Simulation summary

| compound | case | method | work function [eV] | measured |
|---|---|---|---|---|
| rutile-type ruthenia(100) | thickness t = 4.5 Å | PBEsol | 5.37 | RuO2 (P42/mnm): work function = 4.95 eV (uniformly oxidised above 600 C) |